compound & symmetry & case & theory & remark & formation energy [eV] \\
\hline
Al3 Ga4 N3 P4 & Cm & neutral N vacancy (next to 1 Al and 3 Ga), 42-atom simulation cell, with respect to the elemental phases & r2SCAN+D4 & doubtful: it includes the strain energy of another functional's geometry & 3.27 \\
Ca2LaAlN & P4/mmm & neutral Ca-on-La antisite, 30-atom cell, from the pure elements & hybrid DFT (HSE06) & doubtful: it includes the strain energy of another functional's geometry & 0.72 \\
Au2 Ge2 La1 & P4/nmm & neutral La vacancy, 40-atom simulation cell, with respect to the elemental phases & hybrid DFT (HSE06) & doubtful: it includes the strain energy of another functional's geometry & 4.63 \\
ZrCu2Sn & P63/mmc & neutral H interstitial, 32-atom cell, from the pure elements & SOGGA & doubtful: it includes the strain energy of another functional's geometry & 0.46 \\
Al2 Se4 Te1 & I4/m & neutral antisite Te on the Se sublattice, 28-atom simulation cell, with respect to the elemental phases & r2SCAN-L & - & 0.61 \\
Hf4NbC4 & I4/m & neutral C vacancy, 36-atom cell, from the pure elements & r2SCAN+D3(BJ)-ATM & doubtful: it includes the strain energy of another functional's geometry & 2.28 \\
ZrTa5Mo6 & C2/m & neutral Mo vacancy (14-fold site), 24-atom cell, from the pure elements & SevenNet-l3i5 (machine-learned potential) & - & 2.61 \\
Pd1 Zn5 & P$\bar{6}$2m & neutral Zn vacancy (next to 3 Pd and 9 Zn), 36-atom simulation cell, Pd-rich chemical potentials & DFT (r2SCAN) & - & 0.65 \\
MgCdSTe & I212121 & neutral O interstitial, 32-atom cell, from the pure elements & r2SCAN+rVV10 & - & -1.07 \\
As3 Ba2 Pd4 Zn1 & P$\bar{4}$m2 & neutral antisite Zn on the As sublattice (4-fold site), 30-atom simulation cell, with respect to the elemental phases & SevenNet-0 (machine-learned potential) & - & 0.37 \\
In4GaB2As7 & Imm2 & neutral B vacancy, 28-atom cell, from the pure elements & DFT (r2SCAN) & - & 0.46 \\
Ga1 P1 Rb1 & C2/m & neutral P self-interstitial, 36-atom simulation cell, with respect to the elemental phases & optB88-vdW & doubtful: it includes the strain energy of another functional's geometry & 1.31 \\
thallium tin trichloride & P$\bar{1}$ & neutral Sn self-interstitial, 30-atom simulation cell, with respect to the elemental phases & PET-OMat-S (machine-learned potential) & doubtful: it includes the strain energy of another functional's geometry & 1.92 \\
Cd1 Mg1 Te4 Zn2 & R3m & neutral Te vacancy (next to 3 Mg and 1 Zn), 32-atom simulation cell, with respect to the elemental phases & DFT (PBEsol) & - & 3.22 \\
Mo1 Nb2 W1 & P4/mmm & neutral antisite Nb on the W sublattice, 32-atom simulation cell, with respect to the elemental phases & DFT (PBEsol) & - & 0.04 \\
As1 La2 Pd4 Sb3 & P$\bar{4}$m2 & neutral antisite Pd on the Sb sublattice (5-fold site), 30-atom simulation cell, with respect to the elemental phases & DFT (PBEsol) & - & 2.39 \\
Br3 Fr1 Sn1 & Pm$\bar{3}$m & neutral Fr self-interstitial, 35-atom simulation cell, with respect to the elemental phases & PET-MAD-S 1.6+D3(BJ) (machine-learned potential) & - & -0.42 \\
Pb5 Se7 Sn2 & Immm & neutral antisite Sn on the Se sublattice (site 4 of 4), 28-atom simulation cell, with respect to the elemental phases & DFT (PBEsol) & - & 2.43 \\
Cd5Zn2Te7 & R3m & neutral Cd vacancy (site 1 of 5), 42-atom cell, from the pure elements & DFT (r2SCAN) & - & 2.77 \\
Sc2Rh4ZnGa & P4/mmm & neutral Sc-on-Ga antisite, 32-atom cell, from the pure elements & PET-OMAD-S (machine-learned potential) & - & 0.06 \\
Ge2Sb4STe7 & Cm & neutral Sb vacancy (site 1 of 4), 42-atom cell, from the pure elements & DFT-LDA & doubtful: it includes the strain energy of another functional's geometry & 1.69 \\
C5 Ge1 Si6 & C222 & neutral Si vacancy (3-fold site), 48-atom simulation cell, with respect to the elemental phases & DFT (PBEsol) & doubtful: the cell isn't fully relaxed & 1.10 \\
Au1 Ni3 Sb8 & R$\bar{3}$ & neutral antisite Sb on the Au sublattice, 48-atom simulation cell, with respect to the elemental phases & r2SCAN+rVV10 & - & 0.80 \\
Al7 In6 & R$\bar{3}$m & neutral Al vacancy (6-fold site), 26-atom simulation cell, Al-rich chemical potentials & DFT (r2SCAN) & doubtful & 0.46 \\
Au1 La2 Rh3 Sb4 & P$\bar{4}$m2 & neutral antisite Rh on the Sb sublattice (site 3 of 3), 30-atom simulation cell, with respect to the elemental phases & r2SCAN+SOC & doubtful: it includes the strain energy of another functional's geometry & 2.44 \\
Fe7 Hf2 & C2/m & neutral O interstitial, 36-atom simulation cell, Hf-rich chemical potentials & DFT (r2SCAN) & doubtful & -3.27 \\
Mg2CdZnSe4 & P3m1 & neutral O interstitial, 32-atom cell, from the pure elements & DFT (r2SCAN) & - & -0.63 \\
Na2ThF6 & P321 & neutral Na vacancy, 27-atom cell, from the pure elements & DFT (PBEsol) & - & 6.51 \\
N4 Ta2 Zn1 & Fd$\bar{3}$m & neutral Ta vacancy, 28-atom simulation cell, with respect to the elemental phases & vdW-DF-cx & doubtful: it includes the strain energy of another functional's geometry & 11.06 \\
Ir2 V1 W1 & P4/mmm & neutral Ir vacancy, 32-atom simulation cell, with respect to the elemental phases & SevenNet-0 (machine-learned potential) & - & 2.93 \\
In1 Ir2 Mg1 & P4/mmm & neutral antisite Ir on the Mg sublattice, 32-atom simulation cell, with respect to the elemental phases & r2SCAN+SOC & - & 2.05 \\
C1 N6 Zr7 & C2/m & neutral N vacancy (site 1 of 3), 42-atom simulation cell, with respect to the elemental phases & PET-OMat-S (machine-learned potential) & - & 3.29 \\